Task: estimate the SevenNet-l3i5 (machine-learned potential) result for Ca5MgTeS5 [Cm, No. 8].
Answer: Voigt–Reuss–Hill shear modulus 25.76 GPa, Young's modulus (Voigt–Reuss–Hill average) 64.68 GPa, maximum zone-centre vibrational frequency of the computational cell 266.0 cm⁻¹, alloy formation enthalpy from the C2/m parent compounds Ca5MgS6 and Ca5MgTe6 38.06 meV/atom, Poisson's ratio (Voigt–Reuss–Hill average) 0.255 and aggregate compressional wave velocity VP 5.160 km s⁻¹

Task: estimate the DFT-r2SCAN result for NaCd2InS4 [Cm, No. 8].
Answer: Voigt–Reuss–Hill shear modulus 12.86 GPa, Young's modulus (Voigt–Reuss–Hill average) 35.45 GPa, Poisson's ratio (Voigt–Reuss–Hill average) 0.378, aggregate compressional wave velocity VP 4.084 km s⁻¹, vt (polycrystal) 1.809 km s⁻¹ and elastic-constant Debye temperature TD 205.4 K